Simulation summary

We ran r²SCAN+rVV10 on Nb2PtSe4S2 (C2/m) and found that its E_f is -0.88 eV/atom. When Na3ScAs2Se6 (C2/m, No. 12) is calculated with DFT (r2SCAN), the E_f is -1.00 eV/atom. We ran r²SCAN+U on CrVO4-type titanium(III) phosphate and found that its E_f is -2.88 eV/atom. We ran DFT (r2SCAN) on ScZr12In3 (P4/mmm) and found that its E_f is -0.20 eV/atom. We ran r²SCAN+rVV10 on C14H13IN2PdS (P-1, No. 2) and found that its E_f is 0.02 eV/atom. We ran r²SCAN+U on Cu3Co9O16 (C222, No. 21) and found that its E_f is -1.15 eV/atom. We ran DFT (r2SCAN) on Sc2Ni3Si4 (Cmce, No. 64) and found that its E_f is -0.77 eV/atom. When CaScS2F (P4/nmm) is calculated with DFT (r2SCAN), the E_f is -2.80 eV/atom. We ran DFT (r2SCAN) on BaAg4Al9 (I4/mcm, No. 140) and found that its E_f is -0.14 eV/atom. We ran r²SCAN+rVV10 on Rb2BaCdAs2 (Pmc21, No. 26) and found that its E_f is -0.78 eV/atom. When Ca4Nb2O9 (P1) is calculated with DFT (r2SCAN), the E_f is -3.22 eV/atom. We ran DFT (r2SCAN) on NiGaSn (F-43m, No. 216) and found that its E_f is -0.24 eV/atom. When Ir6Zn5Sn (Immm) is calculated with DFT (r2SCAN), the E_f is -0.21 eV/atom. When NiPd4Ag (P4/mmm, No. 123) is calculated with DFT (r2SCAN), the E_f is -0.03 eV/atom. We ran DFT (r2SCAN) on La4ZnGeO (Cmcm, No. 63) and found that its E_f is -1.22 eV/atom. We ran DFT (r2SCAN) on Ca2Pt4ZnSn3 (P-4m2, No. 115) and found that its E_f is -0.78 eV/atom.